Relaxed structures from a DFT study of CH adsorbed on Al/Co-terminated CoAl(110) precovered with 14.3 Al per nm²

They can include metastable forms and reference structures, such as a clean host or a free molecule. Learned potentials proposed many of the starting structures, and made any amorphous part.

A slab (Al45CCo32H), relaxed in rev-vdW-DF2 with the first 32 atoms held:
79
Lattice="9.8332 0 0 -3.2777 9.2708 0 0 0 22.5" pbc="T T F"
Al 0 0 6
Co 2.458 0 6
Al 4.917 0 6
Co 7.375 0 6
Co -0.819 2.318 6
Al 1.639 2.318 6
Co 4.097 2.318 6
Al 6.555 2.318 6
Al -1.639 4.635 6
Co 0.819 4.635 6
Al 3.278 4.635 6
Co 5.736 4.635 6
Co -2.458 6.953 6
Al 0 6.953 6
Co 2.458 6.953 6
Al 4.917 6.953 6
Co 0.819 1.159 8.007
Al 3.278 1.159 8.007
Co 5.736 1.159 8.007
Al 8.194 1.159 8.007
Al 0 3.477 8.007
Co 2.458 3.477 8.007
Al 4.917 3.477 8.007
Co 7.375 3.477 8.007
Co -0.819 5.794 8.007
Al 1.639 5.794 8.007
Co 4.097 5.794 8.007
Al 6.555 5.794 8.007
Al -1.639 8.112 8.007
Co 0.819 8.112 8.007
Al 3.278 8.112 8.007
Co 5.736 8.112 8.007
Al 4.913 0.003 10.03
Co 7.357 0.001 10.013
Al 9.831 0 10.014
Co -0.811 2.321 10.011
Al 1.643 2.315 10.029
Co 4.098 2.319 9.999
Al 6.555 2.314 10.025
Al -1.635 4.632 10.013
Co 0.826 4.619 10.013
Al 3.274 4.634 10.024
Co 5.747 4.651 9.983
Co -2.455 6.958 10.013
Al 0 6.951 10.014
Co 2.458 6.962 10.011
Al 4.912 6.956 10.013
Co -0.833 9.251 9.994
Al 3.243 1.109 11.94
Al 4.965 3.545 11.931
Al 8.186 1.166 11.984
Co 7.393 3.49 12.038
Co -0.801 5.771 12.02
Al 1.648 5.788 11.984
Co 4.103 5.816 12.038
Al 6.571 5.817 12.032
Co 5.708 8.121 12.02
Co 0.812 1.138 12.057
Al 0.035 3.459 12.059
Al -1.651 8.094 12.099
Co 0.802 8.098 12.057
Al 3.25 8.139 12.059
Co 5.663 1.202 12.162
Co 2.523 3.423 12.16
Al 9.594 0.019 14.046
Al -1.57 4.67 14.031
Al 0.097 6.733 14.047
Al 4.928 7.03 14.032
Al 1.693 2.133 14.122
Al 6.827 2.132 14.074
Al 3.011 4.827 14.074
Al 1.448 9.259 14.123
Al 4.266 2.555 14.282
Al 5.743 4.645 14.679
Al -1.186 8.753 14.993
Al -0.673 2.432 15.092
Al 2.519 7.127 15.089
C 3.246 1.112 15.165
H 3.369 1.292 16.25

A slab (Al45CCo32H), relaxed in rev-vdW-DF2 with the first 32 atoms held:
79
Lattice="9.8332 0 0 -3.2777 9.2708 0 0 0 22.5" pbc="T T F"
Al 0 0 6
Co 2.458 0 6
Al 4.917 0 6
Co 7.375 0 6
Co -0.819 2.318 6
Al 1.639 2.318 6
Co 4.097 2.318 6
Al 6.555 2.318 6
Al -1.639 4.635 6
Co 0.819 4.635 6
Al 3.278 4.635 6
Co 5.736 4.635 6
Co -2.458 6.953 6
Al 0 6.953 6
Co 2.458 6.953 6
Al 4.917 6.953 6
Co 0.819 1.159 8.007
Al 3.278 1.159 8.007
Co 5.736 1.159 8.007
Al 8.194 1.159 8.007
Al 0 3.477 8.007
Co 2.458 3.477 8.007
Al 4.917 3.477 8.007
Co 7.375 3.477 8.007
Co -0.819 5.794 8.007
Al 1.639 5.794 8.007
Co 4.097 5.794 8.007
Al 6.555 5.794 8.007
Al -1.639 8.112 8.007
Co 0.819 8.112 8.007
Al 3.278 8.112 8.007
Co 5.736 8.112 8.007
Al 4.919 0.004 10.024
Co -0.813 2.327 9.999
Al 1.634 2.308 10.017
Co 4.099 2.315 10.009
Al 6.557 2.323 10.027
Co 0.808 4.634 10.008
Al 3.276 4.641 10.002
Co 5.742 4.635 10.011
Al 8.187 4.629 10.034
Co -2.458 6.952 10.012
Al 0 6.954 10.011
Co 2.458 6.96 10.005
Al 4.922 6.953 10.015
Al -3.268 9.269 10.018
Co -0.821 9.269 10.011
Co 4.095 9.264 9.993
Al 8.206 1.158 11.923
Al 3.281 1.158 12.024
Co 2.451 3.48 11.99
Al 4.918 3.473 12.003
Co -0.809 5.804 12.044
Al 1.639 5.798 12.019
Co 4.106 5.788 12.018
Al 6.572 5.798 12.035
Al -1.656 8.094 12.039
Co 0.803 8.117 12.034
Al 3.295 8.103 12.03
Co 0.834 1.133 12.096
Co 5.743 1.162 12.083
Al -0.015 3.469 12.051
Co 7.355 3.474 12.136
Co 5.739 8.112 12.065
Al 1.625 2.49 14.022
Al 3.195 4.645 13.985
Al 4.979 6.939 14.043
Al 1.781 9.138 14.032
Al 9.523 0.126 14.103
Al 6.885 1.968 14.133
Al -1.508 4.758 14.077
Al 0.046 6.907 14.06
Al 2.384 0.042 14.62
Al 4.233 2.242 14.634
Al 5.82 4.469 14.587
Al 2.527 6.887 15.039
C 8.29 1.151 15.307
Al -0.509 2.787 15.401
H 7.894 0.62 16.183

A slab (Al45CCo32H), relaxed in rev-vdW-DF2 with the first 32 atoms held:
79
Lattice="9.8332 0 0 -3.2777 9.2708 0 0 0 22.5" pbc="T T F"
Al 0 0 6
Co 2.458 0 6
Al 4.917 0 6
Co 7.375 0 6
Co -0.819 2.318 6
Al 1.639 2.318 6
Co 4.097 2.318 6
Al 6.555 2.318 6
Al -1.639 4.635 6
Co 0.819 4.635 6
Al 3.278 4.635 6
Co 5.736 4.635 6
Co -2.458 6.953 6
Al 0 6.953 6
Co 2.458 6.953 6
Al 4.917 6.953 6
Co 0.819 1.159 8.007
Al 3.278 1.159 8.007
Co 5.736 1.159 8.007
Al 8.194 1.159 8.007
Al 0 3.477 8.007
Co 2.458 3.477 8.007
Al 4.917 3.477 8.007
Co 7.375 3.477 8.007
Co -0.819 5.794 8.007
Al 1.639 5.794 8.007
Co 4.097 5.794 8.007
Al 6.555 5.794 8.007
Al -1.639 8.112 8.007
Co 0.819 8.112 8.007
Al 3.278 8.112 8.007
Co 5.736 8.112 8.007
Al 0.001 0.002 10.002
Al 1.637 2.318 10.002
Co 4.095 2.308 10.008
Al 6.559 2.318 10.017
Co 9.005 2.322 10.002
Co 0.817 4.64 10.007
Al 3.286 4.638 10.019
Co 5.74 4.634 10.012
Al 8.189 4.636 10.018
Al 4.92 6.947 10.022
Co -2.452 6.958 10.014
Al -0.002 6.957 10.018
Co 2.459 6.957 10.013
Co -0.817 9.267 10.009
Al 1.637 9.267 10.02
Co 4.098 9.264 10.01
Al 3.267 1.143 12.041
Co 0.801 1.175 11.986
Co 5.754 1.154 12.023
Al 8.203 1.155 12.037
Al -0.019 3.483 12.014
Co 2.448 3.463 12.015
Al 4.902 3.459 12.007
Co -0.823 5.784 12.048
Al 1.656 5.803 11.993
Al 6.574 5.829 12.029
Al 3.287 8.084 12.034
Co 5.753 8.133 12.022
Co 7.354 3.491 12.076
Co 4.152 5.763 12.074
Al -1.632 8.119 12.061
Co 0.805 8.113 12.069
Al 1.536 2.384 13.981
Al 2.938 4.7 14.038
Al 0.068 6.734 14.023
Al 1.847 9.267 14.021
Al 6.624 2.205 14.06
Al -1.591 4.641 14.091
Al 4.894 7.185 14.059
Al -3.224 9.216 14.053
Al 5.609 4.698 14.492
Al 4.059 2.415 14.688
Al -0.705 9.221 14.652
Al 9.015 2.281 15.006
Al 2.558 6.961 15.112
C 0.841 8.051 15.377
H 0.753 8.106 16.48

A slab (Al45CCo32H), relaxed in rev-vdW-DF2 with the first 32 atoms held:
79
Lattice="9.8332 0 0 -3.2777 9.2708 0 0 0 22.5" pbc="T T F"
Al 0 0 6
Co 2.458 0 6
Al 4.917 0 6
Co 7.375 0 6
Co -0.819 2.318 6
Al 1.639 2.318 6
Co 4.097 2.318 6
Al 6.555 2.318 6
Al -1.639 4.635 6
Co 0.819 4.635 6
Al 3.278 4.635 6
Co 5.736 4.635 6
Co -2.458 6.953 6
Al 0 6.953 6
Co 2.458 6.953 6
Al 4.917 6.953 6
Co 0.819 1.159 8.007
Al 3.278 1.159 8.007
Co 5.736 1.159 8.007
Al 8.194 1.159 8.007
Al 0 3.477 8.007
Co 2.458 3.477 8.007
Al 4.917 3.477 8.007
Co 7.375 3.477 8.007
Co -0.819 5.794 8.007
Al 1.639 5.794 8.007
Co 4.097 5.794 8.007
Al 6.555 5.794 8.007
Al -1.639 8.112 8.007
Co 0.819 8.112 8.007
Al 3.278 8.112 8.007
Co 5.736 8.112 8.007
Al 1.635 2.318 10.002
Co 4.096 2.316 10.008
Al 6.559 2.328 10.036
Co 9.007 2.333 10.008
Co 0.811 4.636 10.006
Al 3.287 4.642 10.036
Co 5.731 4.629 10.017
Al 8.186 4.633 10.039
Al 4.917 6.944 10.039
Co -2.454 6.959 9.996
Al -0.001 6.953 10.004
Co 2.475 6.952 10.008
Al -3.277 9.27 10.004
Co -0.822 9.268 9.997
Al 1.641 9.267 10.002
Co 4.1 9.264 10.006
Al 3.264 1.14 12.024
Co 5.733 1.114 12.017
Co 0.816 1.16 11.993
Al 8.186 1.182 11.983
Al 4.886 3.434 12.016
Al -0.041 3.512 12.048
Co 2.417 3.459 12.016
Al 1.663 5.794 11.982
Al 6.572 5.818 11.964
Co 0.822 8.109 11.993
Al 3.325 8.086 12.048
Co -0.797 5.828 12.05
Al -1.643 8.105 12.06
Co 5.76 8.145 12.051
Co 7.338 3.513 12.204
Co 4.143 5.772 12.205
Al 9.66 0.2 14.042
Al 1.492 2.353 14.002
Al 0.247 6.855 14.043
Al 1.723 9.144 14.002
Al 6.628 1.955 14.078
Al 2.909 4.582 14.078
Al -1.708 5.078 14.172
Al 5.36 7.036 14.173
Al 5.521 4.335 14.499
Al 4.014 2.2 14.742
Al -0.882 9.182 14.743
Al -0.921 2.657 14.933
Al 2.815 6.97 14.93
C 6.56 5.799 15.184
H 6.691 5.981 16.259
